Calculated properties

Within DFT (PBE), trigonal Pb₂SSe [P3m1, trigonal] is found to have an average volume per atom of 35.1 Å^3/atom.
tetragonal SnZnO₂ [P4mm, tetragonal] was studied in LDA (VWN) (remark: doubtful), where its CBM effective mass equals 0.33 mₑ.
monoclinic Sc₃Y₂Al₃N₈ [Cm, monoclinic] (-2.4% equibiaxial strain in (010)) was studied in PET-OMat-S+D3(BJ) (machine-learned potential), where its average volume per atom equals 10.9 Å^3/atom.
trigonal GeSi₃C₄ [P3m1, trigonal] (+1.5% equibiaxial strain in (0001)) was studied in DFT (PBEsol), where its softest optical mode frequency at q = 0 (negative if unstable) equals 146.1 1/cm and its average high-frequency dielectric constant equals 7.487.
Within r2SCAN meta-GGA, TiWCo4 [R-3m] is found to have an average volume per atom of 12.4 Å^3/atom.
Within HSE06@PBE, Sr3PbF8 [Cmmm] is found to have a calculated lowest direct bandgap of 6.674 eV.
Within CHGNet 0.3.0 (machine-learned potential), monoclinic SiGe [Cm, monoclinic] (uniaxially strained by -2.4% along [010]) is found to have an average volume per atom of 22.0 Å^3/atom.
Within r2SCAN meta-GGA, rhombohedral Tl₃AsSe₃ [R3m, rhombohedral] is found to have a cell parameter a of 10.08 Å, a cell parameter along the c axis of 7.191 Å, a ρ of 7.282 g/cm^3, a ⟨d_NN⟩ of 2.733 Å and a minimum first-shell distance around Tl of 3.173 Å. Experiment gives Tl3AsSe3 (R3m) a = 9.8, c = 7.08 Å and a density of 7.83 g/cm³.
bcc Pt was studied in r2SCAN meta-GGA, where its mean Fermi speed equals 7.275 10⁵ m/s.
orthorhombic ZnTiO₃ [Pna2₁, orthorhombic] (+1.5% equibiaxial strain in (001)) was studied in HSEsol, where its calculated band gap equals 4.43 eV. In experiments on unstrained ZnTiO3 (R-3), the band gap is 3.1 eV.
A sheet of Mo2Se3S was studied in HSE06@PBE (remark: doubtful), where its E_vac − E_CBM equals 3.75 eV.
Within DFT-LDA, Ti3NbSi4 [Pmmm] is found to have an average volume per atom of 14.2 Å^3/atom.